Crystal; Symmetry; Case; Functional; Result
nickel manganese oxide (NiMnO3); R3c, No. 161; -; r2SCAN+U; volume 9 Å³ per atom
ThB2C; Cmmm, No. 65; spin-orbit: if heavy; Ziman's formula (on r2SCAN's electron-phonon coupling, with PBEsol's spin-orbit correction); rise of the phonon-limited resistivity with temperature at 300 K in r2SCAN, with any correction for spin-orbit coupling 0.467 % per K